DFT results

Mg2Zn6SeS3Te4 (Fmm2) / optPBE-vdW / mixing energy relative to MgZn3Se2Te2 and MgZn3S2Te2 in the Pmm2 structure: 5.536 meV atom⁻¹